crystal & space group & system & theory & remark & result \\
\hline
GeO2 & P63/mmc & - & PBEsol & - & highest zone-center phonon frequency of the computed cell 1085 cm-1 \\
K2NaTaNb2O9 & Pm & - & MACE-MPA-0+D3(BJ) (machine-learned potential) & - & highest zone-center phonon frequency of the computed cell 888.4 cm-1; mixing energy relative to K3TaNb2O9 and Na3TaNb2O9 in the Amm2 structure 1.063 meV/atom \\
hcp aluminum & P63/mmc & - & CHGNet 0.3.0 (machine-learned potential) & - & highest zone-center phonon frequency of the computed cell 193.0 cm-1 \\
ScThAs2 & P4/mmm & - & PET-MAD-S 1.6 (machine-learned potential) & - & highest zone-center phonon frequency of the computed cell 220.4 cm-1; mixing energy relative to ThAs and ScAs in the Fm-3m structure 93.45 meV/atom \\
Al2B4P3N3 & C2 & - & MACE-MPA-0 (machine-learned potential) & - & highest zone-center phonon frequency of the computed cell 813.4 cm-1 \\
ordered Sn0.75Si0.25C & P-43m & - & optB88-vdW & - & highest zone-center phonon frequency of the computed cell 654.5 cm-1 \\
Hf2SiGeO8 & Fmm2 & - & MACE-MPA-0 (machine-learned potential) & - & highest zone-center phonon frequency of the computed cell 1001 cm-1 \\
wurtzite aluminum phosphide & P63mc & - & PBE & - & highest zone-center phonon frequency of the computed cell 425.6 cm-1 \\
TeSe & P2 & - & rVV10 & - & highest zone-center phonon frequency of the computed cell 178.5 cm-1; mixing energy relative to Te and Se in the P3121 structure 8.394 meV/atom \\
Sc3InAlN5 & Imm2 & - & PET-OMat-S+D3(BJ) (machine-learned potential) & - & highest zone-center phonon frequency of the computed cell 681.5 cm-1; mixing energy relative to Al2Sc3N5 and In2Sc3N5 in the Immm structure 37.16 meV/atom \\
3C-silicon carbide & - & - & PBEsol & - & highest zone-center phonon frequency of the computed cell 813.9 cm-1 \\
AlInSTe & C2 & - & PBE & - & highest zone-center phonon frequency of the computed cell 401.9 cm-1 \\
ordered CdSe0.5S0.5 & P-4m2 & - & PBEsol & - & highest zone-center phonon frequency of the computed cell 270.7 cm-1; mixing energy relative to CdSe and CdS in the F-43m structure 5.753 meV/atom \\
Al3In3WO12 & R3 & - & MACE-MPA-0+D3(BJ) (machine-learned potential) & - & highest zone-center phonon frequency of the computed cell 857.6 cm-1; mixing energy relative to Al6WO12 and In6WO12 in the R-3 structure 66.44 meV/atom \\
ordered Si0.5Ge0.5O2 & C2221 & - & r2SCAN & - & highest zone-center phonon frequency of the computed cell 1120 cm-1; mixing energy relative to SiO2 and GeO2 in the P43212 structure 11.66 meV/atom \\
PbCa3I8 & P-3m1 & - & PET-MAD-S 1.6+D3(BJ) (machine-learned potential) & - & highest zone-center phonon frequency of the computed cell 210.4 cm-1; mixing energy relative to PbI2 and CaI2 in the P-3m1 structure -2.658 meV/atom \\
germanium diselenide & P3121 & - & PBEsol & - & highest zone-center phonon frequency of the computed cell 276.6 cm-1 \\
ordered AlAs0.5P0.5 & P-4m2 & - & RPBE & - & highest zone-center phonon frequency of the computed cell 395.5 cm-1; mixing energy relative to AlP and AlAs in the F-43m structure 8.562 meV/atom \\
Zr4Ba2CaSrO12 & I4/mmm & - & rigid-ion Morse (force field) & - & highest zone-center phonon frequency of the computed cell 967.1 cm-1 \\
Ru2Sc2CaSr3O12 & R3 & - & SevenNet-l3i5 (machine-learned potential) & - & highest zone-center phonon frequency of the computed cell 750.1 cm-1; mixing energy relative to Sr2ScRuO6 and Ca2ScRuO6 in the R-3 structure 5.009 meV/atom \\
CoNiTi2O6 & R3 & - & PBEsol & not the ground state & highest zone-center phonon frequency of the computed cell 649.9 cm-1; largest local magnetic moment (spin contribution) 2.381 μB; mixing energy relative to NiTiO3 and CoTiO3 in the R-3 structure 14.26 meV/atom \\
CsRbClBr & P4/mmm & - & PBE+D3 & - & highest zone-center phonon frequency of the computed cell 101.2 cm-1; mixing energy relative to Cs2ClBr and Rb2ClBr in the P4/mmm structure 5.837 meV/atom \\
AuAg & P63/mmc & - & EAM (force field) & - & highest zone-center phonon frequency of the computed cell 152.7 cm-1; mixing energy relative to Au and Ag in the P63/mmc structure -10.47 meV/atom \\
Ga3InAl2As6 & P31m & - & GFN1-xTB (tight binding) & - & highest zone-center phonon frequency of the computed cell 353.0 cm-1 \\
cubic antiperovskite PbCa3O & - & - & PBEsol & - & highest zone-center phonon frequency of the computed cell 286.4 cm-1 \\
ordered Na1.5Li0.5O & Pn-3m & - & PBEsol & - & highest zone-center phonon frequency of the computed cell 400.4 cm-1 \\
ordered Al0.25Ga0.75P & P-43m & - & r2SCAN & - & highest zone-center phonon frequency of the computed cell 433.1 cm-1; mixing energy relative to AlP and GaP in the F-43m structure 2.672 meV/atom \\
tungsten disulfide & - & isolated sheet & Stillinger-Weber (force field) & - & highest zone-center phonon frequency of the computed cell 486.1 cm-1 \\
α-cristobalite-like CO2 & P41212 & - & MACE-MPA-0 (machine-learned potential) & - & highest zone-center phonon frequency of the computed cell 1190 cm-1 \\
Nb2Sc2SrBa3O12 & P4mm & - & MACE-MPA-0 (machine-learned potential) & - & highest zone-center phonon frequency of the computed cell 780.1 cm-1 \\
V2TaNbO8 & Pmm2 & - & MACE-MPA-0 (machine-learned potential) & - & highest zone-center phonon frequency of the computed cell 941.7 cm-1; mixing energy relative to VNbO4 and VTaO4 in the Pmma structure -3.799 meV/atom \\
Sn3Ge3Se3TeS2 & Amm2 & - & PET-OMAD-S (machine-learned potential) & - & highest zone-center phonon frequency of the computed cell 221.5 cm-1 \\